DFT (LDA) gives ZnAg2TiS4 (I-4) (remark: doubtful: it includes the strain energy of another functional's geometry) an E_f of -0.72 eV/atom.